[r²SCAN+U] ZnMnO(PO4) (C2/c), at 300 K: median heat-carrier MFP = 2.0 nm, thermal-conductivity-weighted median phonon group velocity = 2.4 km s⁻¹, thermal-conductivity-weighted median phonon lifetime = 0.88 ps